Calculated properties

AlHf2Ta (#123) / DFT (r2SCAN) / states at the Fermi level per eV per atom of its element (Hf 5d): 0.77 / states at the Fermi level per eV per atom of its element (Ta 5d): 1.35 / states at the Fermi level per eV per atom of its element (Al 3p): 0.43